Computed values

r2SCAN+D3(BJ)-ATM predicts that Sr4N2HCl in R-3m (remark: without LO-TO splitting) has a top zone-centre optical mode of 794 cm⁻¹.

DFT (r2SCAN) gives LaCS in C2/m a lattice parameter a of 8.628 angstrom, a unit cell dimension b of 4.459 angstrom, a c-axis lattice parameter of 7.008 angstrom, a crystal density of 4.508 g/cm³, an average nearest-neighbor distance ⟨d_NN⟩ of 2.287 angstrom and a S–neighbour distance averaged over the 4 closest atoms of 2.857 angstrom.

HISS predicts that mercury indium bismuth selenide (HgIn4Bi4Se) in R3m has a calculated electronic band gap of 0.00 eV.

hybrid DFT (HSE06) predicts that BeMgAsH in P3m1 (fixed MgBePH cell) has a lowest q = 0 optical phonon frequency ν_opt (minus sign if imaginary) of 161.4 cm⁻¹.

DFT (r2SCAN) gives CdNaPSe4 in I-4 (remark: doubtful) an electron effective mass of 1.96 m0.

DFT (r2SCAN) predicts that cesium magnesium hydride (Cs2MgH4) in I4/mmm has an ε_s of 9.2.

rMS-RPBEl gives Al2CS in I-42d (remark: doubtful) a harmonic mean of the directional hole effective masses of 0.510 m0.

DFT-PBEsol gives FeCaOS in P2_1 a compression modulus of 77 GPa.

MACE-MPA-0 (machine-learned potential) predicts that Sr2Sc intermetallic in I4/mmm has a compression modulus of 21 GPa.

optB86b-vdW gives Cd6SeTe5 in P-4m2 a harmonic mean of the directional hole effective masses of 0.135 m0.

hybrid DFT (HSE06) predicts that Hg2Cd2Mg2TeS5 in C2 (under uniaxial strain of +3% in the [010] direction) has a calculated electronic band gap of 1.54 eV.

r2SCAN+D3(BJ) predicts that Ti2Hf2SSe7 in P3m1 ((0001)-plane biaxial strain: -1%) has a volume of 22.9 Å3/atom.

TM predicts that SrIn2Ag3 intermetallic in P6/mmm has an electronic density of states near the Fermi level (within about 0.2 eV) of 0.452 states/eV per atom.

hybrid DFT (HSE06) predicts that delta-SnAu in P6_3/mmc (+1% axial strain along [0001] at fixed cross-section) has a calculated electronic band gap of 0.00 eV. When unstrained SnAu (B8_1, P63/mmc) is measured, the band gap is 0 eV (a metal, no gap).

SevenNet-0+D3(BJ) (machine-learned potential) gives MgBaB2O5 in C2 (biaxially strained by +1% in the (100) plane, cell otherwise fixed) an energy relative to the unstrained structure of 1.073 meV/atom and an average in-plane normal stress (+ tensile, − compressive) of 1.274 GPa.

DFT-PBEsol gives Al2InP2As in I-4m2 (biaxially strained by -4.5% in the (110) plane, cell otherwise fixed) a calculated lowest direct band-gap energy E_dir of 1.393 eV.

DFT (r2SCAN) predicts that TiSiC2 in P-4m2 (at 15 GPa) has a lowest q = 0 optical phonon frequency ν_opt (minus sign if imaginary) of 269.0 cm⁻¹, a lattice thermal conductivity at 300 K, averaged over x, y and z of 96.43 W/m·K, a phonon thermal conductivity perpendicular to the c-axis at 300 K of 119.1 W/m·K, a κ_L along the c axis at 300 K of 51.09 W/m·K and a lattice thermal conductivity (κ_xx + κ_yy + κ_zz)/3 at 300 K with one isotope per element of 105.3 W/m·K.

hybrid DFT (HSE06) gives Al2GaInAs2Sb2 in P2 an As–neighbour distance averaged over the 4 closest atoms of 2.549 angstrom.

HSEsol gives B2NP in P3m1 (biaxially strained by +3% in the (10-10) plane, cell otherwise fixed) a calculated electronic band gap of 0.94 eV.

rev-vdW-DF2 gives PtCs2Cl2Br2 in Pmm2 (remark: without LO-TO splitting) a top zone-centre optical mode of 297 cm⁻¹.

r2SCAN+SOC predicts that lutetium(III) selenide (Lu2Se3) in P2_1/m has a volume of 24.9 Å3/atom.

DFT-PBEsol predicts that CsLiTe in P4/nmm has a volume of 34.0 Å3/atom.

LDA+SOC predicts that MnFe2Ni in P4/mmm (at 2.5 GPa) has an electronic density of states near the Fermi level (within about 0.2 eV) of 1.926 states/eV per atom, a largest local spin magnetic moment μ_spin of 2.139 μB and a highest atom-resolved orbital moment m_L in absolute value of 0.050 μB.

DFT-PBEsol predicts that Ga3BP4 in R3m (under 20 GPa) has a lattice parameter a of 3.487 angstrom, a c-axis lattice parameter of 35.05 angstrom, a crystal density of 4.640 g/cm³, an average nearest-neighbor distance ⟨d_NN⟩ of 2.105 angstrom, a shortest Ga nearest-neighbour distance of 2.194 angstrom and a maximum distance from Ga to its first-shell neighbors of 2.231 angstrom.

DFT-PBEsol gives orthorhombic tungsten trioxide in Pbcn (under uniaxial strain of +0.5% in the [100] direction) an energy relative to the unstrained structure of -0.003 meV/atom and a uniaxial stress (+ tensile, − compressive) of 0.072 GPa.

r2SCAN+D3(BJ) gives BiRbFr2H2F4 in I4/mmm a formation energy of -1.87 eV per atom.

DFT (LDA) predicts that Pd7In in I4/mmm (+3% uniaxial strain along [100]) has an electronic density of states near the Fermi level (within about 0.2 eV) of 1.300 states/eV per atom.

HSE12s gives Ir3PtAl4 intermetallic in Pmmm an electronic density of states near the Fermi level (within about 0.2 eV) of 0.174 states/eV per atom.

DFT (r2SCAN) gives Zn7MgS4O4 in Cm an ε_s of 9.4.

vdW-DF3-opt2 gives AuCs3C4N4 in R3c a volume of 24.2 Å3/atom.

vdW-DF2 gives lithium selenide (Li5Se) in P-62m (fixed Ag5Se cell) an electronic density of states near the Fermi level (within about 0.2 eV) of 0.392 states/eV per atom.

SCAN gives gold tantalum selenide (Au3TaSe4) in P-43m a calculated electronic band gap of 0.48 eV.